First-principles data

Within DFT (PBEsol), NbSiSb [P4/nmm] is found to have a minimum eigenvalue of the electron-phonon resistivity tensor ρe-ph at room temperature of 17.23 uOhm cm, a ratio of the resistivity along the least conductive direction to that along the most conductive of 1.17, a phonon contribution to the electrical resistivity at 77 K (Ziman formula) of 2.05 uOhm cm, a temperature coefficient of the phonon-limited resistivity at room temperature of 0.39 % per K, an electron momentum relaxation time at room temperature (Drude model) of 46.1 fs and a DFT-PBEsol intraband plasma frequency of 2.42 eV.
BaPt2B2 [I4/mmm, #139] was studied in DFT (r2SCAN), where its enthalpy of formation equals -0.43 eV/atom.